Calculated properties

When a surface Ti atom (bonded to 5 O, and to F of the adsorbate; 0.7 Å below the adsorbate-free surface's top heavy atom; one of 2 alike) beside intact adsorbed ClF3 on TiO2(101) (anatase, clean surface) (coverage 0.86 per nm²) is calculated with PBEsol ΔSCF on r2SCAN+rVV10 geometries (remark: its lab check passed, but had no case like this; at best metastable, as a reacted form is lower; less sure for a transition metal in a compound), the core-level Ti 2p3/2 binding-energy shift (relative to the substrate's own line) is 0.01 eV.